With r²SCAN, we obtain for cubic La6Mg23Te (Fm-3m, no. 225) a mean Bader charge (La) of 1.05 e, a mean Bader charge (Mg) of -0.21 e and a mean Bader charge (Te) of -1.49 e.
With r²SCAN, we obtain for hexagonal Co3PTa2 (P63/mmc, no. 194) a volume of 12.2 Å³ per atom.
With r²SCAN, we obtain for tetragonal Ag2BaF2Se2Sr (P4mm, no. 99) a bulk modulus of 56 GPa.
Calculations on tetragonal Ba2Pd5Sb (I4mm, no. 107) with r²SCAN yield a resistivity times mean free path along worst axis of 66.7 ×10⁻¹⁶ Ω m².
Calculations on trigonal Ag8In3La (P3m1, no. 156) with r²SCAN yield a formation energy of -0.11 eV per atom.
Calculations on monoclinic Mo2NbVW (P21/m, no. 11) with r²SCAN yield a unscreened plasma energy of free electrons of 6.61 eV, a least unscreened plasma energy over polarisations of 5.98 eV, a lowest plasmon of 10.91 eV, a plasmonic quality −ε1/ε2 at 633 nm of 0.09, a sunlight absorbed by an opaque piece of 33 % and a daylight through a 10 nm film of 16 %.
With r²SCAN, we obtain for tetragonal AgCu2Pd3 (P4/mmm, no. 123) a volume of 14.2 Å³ per atom.
Calculations on monoclinic Ca2PdSi2 (C2/m, no. 12) with r²SCAN yield a states at the Fermi level of 0.40 per eV per atom.
With r²SCAN, we obtain for tetragonal AgSbV (P4/nmm, no. 129) a shear modulus of 25.2 GPa, a Young's modulus of 67.7 GPa, a Poisson ratio of 0.35, a density of 7.56 g/cm³, a hydrostatic bulk modulus of 73.5 GPa and a universal anisotropy index of 2.4.
With r²SCAN, we obtain for monoclinic ordered IrSn0.75Si0.25 (Pm, no. 6) (remark: metallic, and in good metals electrons carry most of the heat) a bulk over shear modulus of 2.74, a longitudinal sound speed of 4.25 km/s, a transverse sound speed of 2.10 km/s, a mean sound speed of 2.36 km/s, a Debye temperature of 268 K and a minimum lattice thermal conductivity of 0.68 W/(m K).
With r²SCAN+rVV10 shifted to the HSE06 gap, we obtain for monoclinic CdK2SSe (P21/m, no. 11) a refractive index at 589 nm (at 37° from c) of 2.11, a refractive index at 589 nm (at 43° from a) of 2.19 and a refractive index at 589 nm (along b) of 2.25.
With r²SCAN, we obtain for orthorhombic Co6FeNi (Amm2, no. 38) a formation energy of 0.02 eV per atom.
With r²SCAN+U, we obtain for Na3Li3Ti2F12 (P-1) an electrons per atom (filled shells, Ti 3d) of 1.9, a band centre from the valence band top (filled shells, Ti 3d) of -3.70 eV, an electrons per atom (filled shells, F 2p) of 5.7 and a band centre from the valence band top (filled shells, F 2p) of -5.71 eV.
With r²SCAN, we obtain for tetragonal C4N8NdRbSi (I-4, no. 82) a hole mass (in the ab plane) of 3.2 m_e and a hole mass (along c) of 11 m_e.
With r²SCAN, we obtain for tetragonal ordered Pd3Ga0.5Al0.5 (P4/mmm, no. 123) a shear modulus of 48.3 GPa, a Young's modulus of 133 GPa, a Poisson ratio of 0.38, a density of 10.5 g/cm³, a hydrostatic bulk modulus of 179 GPa and a universal anisotropy index of 2.1.
With r²SCAN, we obtain for AuCu3-type YIn3 (Pm-3m) (remark: metallic, and in good metals electrons carry most of the heat) an electronic thermal conductivity by Wiedemann Franz at 300 K of 55 W/(m K), a bulk over shear modulus of 2.35, a longitudinal sound speed of 3.60 km/s, a transverse sound speed of 1.88 km/s, a mean sound speed of 2.10 km/s, a Debye temperature of 215 K and a minimum lattice thermal conductivity of 0.48 W/(m K).